Computed values

formula & system & functional & remark & energy barrier with respect to the adsorbed state [eV] \\
\hline
bare amorphous HfO2 & reaction HfCp(NMe2)3 → Hf(C5H5)(NMe2)2* + NMe2* (HfCp(NMe2)3 = (cyclopentadienyl)tris(dimethylamido)hafnium), 1.19 nm² cell & ωB97M-V//r²SCAN+rVV10 & r2SCAN+rVV10 missed its lab check on barriers; crowded by its periodic images; one patch of a glass that a learned potential made & 0.24 \\